| compound | space group | system | theory | result |
|---|---|---|---|---|
| (001) Pd2Ti surface | I4/mmm, No. 139 | 4.3 Å film | GGA-PBEsol | workfunction 4.95 eV |
| (110) ordered Mg0.5Hg0.5Te surface | I-42d, No. 122 | 11.4 Å film | HISS | ionization potential 6.07 eV |